Computed values

| formula | symmetry | functional | K0 [GPa] |
|---|---|---|---|
| AlC6As | P63mc, No. 186 | r²SCAN | 33 |